{"compound": "S3 Se1 W1 Zr1", "space_group": "#6", "method": "r2SCAN+rVV10", "minimum first-shell coordination distance d_min of W [Å]": 2.440, "distance from W to its farthest first-shell neighbor [Å]": 2.558}